DFT results

Task: estimate the transition-state theory on rev-vdW-DF2//r2SCAN+rVV10 result for the reaction O-SiCl3* + H2O2 → O-SiCl2(OOH)* + HCl (co-reactant's ligand exchange; following O-H* + SiCl4 → O-SiCl3* + HCl; the grafted Si is bonded to one O of the surface) on α-cristobalite SiO2(101) with 4.9 single silanols per nm² (1.63 nm² cell) (remark: r2SCAN+rVV10 missed its lab check on barriers).
Answer: lg(k/s⁻¹) for passage over the barrier from the adsorbed state at 300 °C 4.6 and lg(k/s⁻¹) for passage over the barrier from the adsorbed state at 400 °C 5.5

Q: What does transition-state theory on r2SCAN+rVV10 give for the reaction N-H* + SnMe(NMe2)3 → N-SnMe(NMe2)2* + HNMe2 (first ligand exchange) on β-Si3N4(0001) with 6.0 NH2 and 6.0 NH per nm² (1.50 nm² cell) (remark: this method missed its lab check on barriers)?
A: The lg(k/s⁻¹) for passage over the barrier from the adsorbed state at 100 °C is 2.7, the lg(k/s⁻¹) for passage over the barrier from the adsorbed state at 200 °C is 4.6, the lg(k/s⁻¹) for passage over the barrier from the adsorbed state at 300 °C is 5.9 and the lg(k/s⁻¹) for passage over the barrier from the adsorbed state at 400 °C is 6.8.